Calculated properties

At the r2SCAN level, InPd₃Sb₂ [P2₁/m] shows an orbital-resolved DOS at E_F for Pd 4d (eV⁻¹ per Pd atom) of 0.18, an orbital-resolved DOS at E_F for In 5s (eV⁻¹ per In atom) of 0.076, an orbital-resolved DOS at E_F for In 5p (eV⁻¹ per In atom) of 0.18, an orbital-resolved DOS at E_F for Sb 5s (eV⁻¹ per Sb atom) of 0.075 and an orbital-resolved DOS at E_F for Sb 5p (eV⁻¹ per Sb atom) of 0.40. According to r2SCAN+rVV10, La₈P₃Se₄F [R3̄m] has an orbital-resolved DOS at E_F for La 5d (eV⁻¹ per La atom) of 0.72, an orbital-resolved DOS at E_F for La 4f (eV⁻¹ per La atom) of 0.13, an orbital-resolved DOS at E_F for P 3p (eV⁻¹ per P atom) of 0.063, an orbital-resolved DOS at E_F for Se 4p (eV⁻¹ per Se atom) of 0.062 and an orbital-resolved DOS at E_F for F 2p (eV⁻¹ per F atom) of 0.043. According to r2SCAN, Ti2Co3Si2 [R3m] has an orbital-resolved DOS at E_F for Ti 3d (eV⁻¹ per Ti atom) of 0.47, an orbital-resolved DOS at E_F for Co 3d (eV⁻¹ per Co atom) of 0.61 and an orbital-resolved DOS at E_F for Si 3p (eV⁻¹ per Si atom) of 0.26. According to r2SCAN, Sn₃Rh₄As [Pm] has an orbital-resolved DOS at E_F for Rh 4d (eV⁻¹ per Rh atom) of 0.48, an orbital-resolved DOS at E_F for Sn 5s (eV⁻¹ per Sn atom) of 0.053, an orbital-resolved DOS at E_F for Sn 5p (eV⁻¹ per Sn atom) of 0.37, an orbital-resolved DOS at E_F for As 4s (eV⁻¹ per As atom) of 0.048 and an orbital-resolved DOS at E_F for As 4p (eV⁻¹ per As atom) of 0.40. At the r2SCAN level, Sc3Ni2Al4 [P-6] shows an orbital-resolved DOS at E_F for Sc 3d (eV⁻¹ per Sc atom) of 0.41, an orbital-resolved DOS at E_F for Ni 3d (eV⁻¹ per Ni atom) of 0.20 and an orbital-resolved DOS at E_F for Al 3p (eV⁻¹ per Al atom) of 0.18. At the r2SCAN level, Ni₉Ba₂B₆ [R3̄c] shows an orbital-resolved DOS at E_F for Ba 5d (eV⁻¹ per Ba atom) of 0.079, an orbital-resolved DOS at E_F for Ni 3d (eV⁻¹ per Ni atom) of 0.42 and an orbital-resolved DOS at E_F for B 2p (eV⁻¹ per B atom) of 0.30. At the r2SCAN level, Cu₉Mn₃La₂As₇ [P6̄] shows an orbital-resolved DOS at E_F for La 5d (eV⁻¹ per La atom) of 0.090, an orbital-resolved DOS at E_F for La 4f (eV⁻¹ per La atom) of 0.023, an orbital-resolved DOS at E_F for Mn 3d (eV⁻¹ per Mn atom) of 0.11, an orbital-resolved DOS at E_F for Cu 3d (eV⁻¹ per Cu atom) of 0.025, an orbital-resolved DOS at E_F for As 4s (eV⁻¹ per As atom) of 0.003 and an orbital-resolved DOS at E_F for As 4p (eV⁻¹ per As atom) of 0.063. At the r2SCAN level, Ti4AgAu [P4/mmm] shows an orbital-resolved DOS at E_F for Ti 3d (eV⁻¹ per Ti atom) of 0.48, an orbital-resolved DOS at E_F for Ag 4d (eV⁻¹ per Ag atom) of 0.036 and an orbital-resolved DOS at E_F for Au 5d (eV⁻¹ per Au atom) of 0.065. At the r2SCAN level, Ga₃RuLa₄ [Pmm2] shows an orbital-resolved DOS at E_F for La 5d (eV⁻¹ per La atom) of 0.73, an orbital-resolved DOS at E_F for La 4f (eV⁻¹ per La atom) of 0.083, an orbital-resolved DOS at E_F for Ru 4d (eV⁻¹ per Ru atom) of 0.38, an orbital-resolved DOS at E_F for Ga 4s (eV⁻¹ per Ga atom) of 0.021 and an orbital-resolved DOS at E_F for Ga 4p (eV⁻¹ per Ga atom) of 0.52. According to r2SCAN, Pd₆TiHf [P4/mmm] has an orbital-resolved DOS at E_F for Hf 5d (eV⁻¹ per Hf atom) of 0.066, an orbital-resolved DOS at E_F for Ti 3d (eV⁻¹ per Ti atom) of 0.95 and an orbital-resolved DOS at E_F for Pd 4d (eV⁻¹ per Pd atom) of 0.040. According to r2SCAN, ZnMg₃Ba [P2₁/m] has an orbital-resolved DOS at E_F for Ba 5d (eV⁻¹ per Ba atom) of 1.26 and an orbital-resolved DOS at E_F for Zn 3d (eV⁻¹ per Zn atom) of 0.005. According to r2SCAN, CaMgPd2In4 [Amm2] has an orbital-resolved DOS at E_F for Ca 3d (eV⁻¹ per Ca atom) of 0.24, an orbital-resolved DOS at E_F for Pd 4d (eV⁻¹ per Pd atom) of 0.13, an orbital-resolved DOS at E_F for In 5s (eV⁻¹ per In atom) of 0.051 and an orbital-resolved DOS at E_F for In 5p (eV⁻¹ per In atom) of 0.37.